crystal & symmetry & theory & result \\
\hline
Ca1 F8 Li2 Sn1 & I-4, #82 & HSE06 & calculated E$_{g}$^dir 7.42 eV; calculated band gap with SOC 7.24 eV; calculated direct gap E$_{g}$,dir with spin-orbit coupling included 7.41 eV \\
Al2 Co1 F9 & C2/m, #12 & r2SCAN+U & Al quadrupolar coupling magnitude 0.953 MHz; highest NQR transition frequency for Al 0.285 MHz \\